Calculated properties

At the r²SCAN+rVV10 level, the etch step (*O)Si(CH3)3 + HF(g) + H2O(g) → *OH + H2O(g) + SiF(CH3)3(g) (HF breaking the last Si-O back bond, with H2O as the proton's relay) on methyl-capped low-cristobalite SiO2(101) with 2.4 trimethylsiloxyl groups and 2.4 OH per nm² (1.63 nm² surface cell) shows a Bader charge of the reacting Si atom at the transition state of 3.06 e and a Bader charge of the reacting F atom at the transition state of -0.85 e.